Q: What does r2SCAN on HSE06 geometries give for the point defect As_N in alpha-GaN (charge +1, spin 1/2, about C1 symmetry, nucleus: Ga with 3 N at 1.92 to 1.93 Å and 1 As at 2.29 Å, 2.29 Å from the atom with the most spin)?
A: The CQ(⁶⁹Ga) is 15.9 MHz and the local spin population from Voronoi analysis is -0.002 electrons.